{"compound": "(10-10)-oriented Au1 Co1 S2 surface", "space_group": "No. 166", "system": "3.8 Å film", "method": "r2SCAN", "net magnetization [μB per atom]": 0.4}
{"compound": "Co1 Ir5 Nb2", "space_group": "No. 139", "method": "PET-OMat-S (machine-learned potential)", "isotropic shear modulus μ (Hill approximation) [GPa]": 179.2, "Hill Young's modulus E_H [GPa]": 445.6, "ω_max(Γ) of the simulation cell [cm^-1]": 204.9, "NbIr3–NbCo3 mixing energy (Pm-3m endmembers as reference) [meV/atom]": 9.997, "ν_H": 0.243, "polycrystalline longitudinal sound velocity [km/s]": 5.575}
{"compound": "Ba2 La1 O3 Ru1 S3", "space_group": "No. 42", "method": "HISS", "theoretical band gap [eV]": 1.1}
{"compound": "Ge4 Sn3", "space_group": "No. 8", "system": "neutral Ge-site vacancy (site 3 of 8), 42-atom cell", "method": "HSE06", "theoretical electronic gap between occupied and empty levels [eV]": 0.000}
{"compound": "(10-10)-oriented H1 N1 Sr2 surface", "space_group": "No. 166", "system": "6.5 Å film", "method": "PBEsol", "theoretical band gap [eV]": 0.0}
{"compound": "(001)-oriented S3 Sn1 Sr2 surface", "space_group": "No. 15", "system": "4.0 Å film", "method": "HSE06", "theoretical E_g^dir [eV]": 1.567}
{"compound": "B1 Cl2 Cs1 O3 Zn2", "space_group": "No. 155", "method": "PBEsol+D3", "ΔE_f [eV per atom]": -2.0}
{"compound": "wurtzite MgSe", "space_group": "No. 186", "system": "S at the Se position, 6.25% S", "method": "sX-LDA", "theoretical widest band gap in the vicinity of the Fermi level [eV]": 3.150, "theoretical electronic gap between occupied and empty levels [eV]": 3.150, "observed": "undoped MgSe (zinc blende, F-43m): band gap = 4.05 eV (300 K)"}
{"compound": "ordered W0.6875Mo0.3125", "space_group": "No. 6", "system": "neutral W-site vacancy (site 3 of 8), 32-atom cell, W-rich", "method": "HSE06", "remark": "doubtful: it includes the strain energy of another functional's geometry", "E_form [eV]": 4.2}
{"compound": "Al3 Ni1 Pt1", "space_group": "No. 156", "system": "neutral Al-site vacancy (site 1 of 9), 45-atom cell", "method": "SCAN+rVV10", "D(E) averaged from about 0.4 eV below to about 0.4 eV above E_F [states/eV per atom]": 0.269}
{"compound": "Ag2 Au3 Sn1", "space_group": "No. 5", "method": "HSE06", "theoretical band gap [eV]": 0.0}
{"compound": "(311)-oriented Ga1 Sc3 surface", "space_group": "No. 221", "system": "7.8 Å film", "method": "MS-PBEl", "D(E) averaged from about 0.2 eV below to about 0.2 eV above E_F [states/eV per atom]": 1.409}
{"compound": "Cu5 Sb1", "system": "(010) thin film, about 8 Å thick, with Bi for the outermost Sb", "method": "HISS", "remark": "doubtful", "D(E) averaged from about 0.2 eV below to about 0.2 eV above E_F [states/eV per atom]": 0.150}
{"compound": "Cs2TeO2F4", "space_group": "C2/m", "method": "MS-PBEl", "remark": "doubtful", "hole effective mass (harmonic mean over directions) [m_0]": 4.725}
{"compound": "(11-20)-oriented Ba1 Br6 Ca2 surface", "space_group": "No. 162", "system": "7.4 Å film", "method": "HSEsol", "E_vac − E_CBM [eV]": 2.2}
{"compound": "ordered Ga0.5Al0.5P0.125As0.875", "space_group": "No. 146", "method": "PBEsol", "theoretical electronic gap between occupied and empty levels [eV]": 0.000}
{"compound": "Al1 Mg1 Sc1 Y1", "space_group": "No. 216", "method": "r²SCAN+rVV10", "remark": "doubtful: it includes the strain energy of another functional's geometry", "ΔE_f [eV per atom]": -0.3}
{"compound": "(010)-oriented Ir1 O4 Rb4 surface", "space_group": "No. 12", "system": "9.7 Å film", "method": "LDA", "E_vac − E_F [eV]": 2.8}
{"compound": "ordered Sc0.125In0.75Ga0.125N", "space_group": "No. 12", "system": "neutral Sc-on-In antisite defect (site 3 of 3), 32-atom cell", "method": "HSE06", "theoretical widest band gap in the vicinity of the Fermi level [eV]": 1.455, "theoretical electronic gap between occupied and empty levels [eV]": 1.455}
{"compound": "CsRbBa2AsSb", "space_group": "P4mm", "method": "r2SCAN", "cell volume per atom [Å³ per atom]": 49}
{"compound": "Al4 Ir2 Ni1 Ru1", "space_group": "No. 99", "system": "Pt at the Ir position (14-fold site), 1 in 8", "method": "MS-PBEl", "remark": "doubtful: it includes the strain energy of another functional's geometry", "substitution energy [eV]": 0.1}
{"compound": "hcp Ag", "system": "substitutional Fe, 1 in 36", "method": "r²SCAN-L", "remark": "doubtful", "total spin magnetic moment of the cell [Bohr magnetons]": 3.411}
{"compound": "Fe1 Nb1 O6 Sr2", "space_group": "No. 14", "system": "neutral Sr-on-Nb antisite defect, 40-atom cell", "method": "PBEsol", "remark": "not the ground state", "theoretical electronic gap between occupied and empty levels [eV]": 0.000}
{"compound": "Pt2Sn", "space_group": "I4/mmm", "system": "Cu substituting for Pt, 1 in 16", "method": "PBEsol", "D(E) averaged from about 0.4 eV below to about 0.4 eV above E_F [states/eV per atom]": 0.357}